crystal, symmetry, case, theory, remark, ionisation energy [eV]
Sn2S3Te, Pmc21, "2D form, 1 monolayer", r2SCAN, doubtful, 5.80
LaAuO, R-3m, "(11-20) surface, 4.1 Å film", HSE06, -, 4.16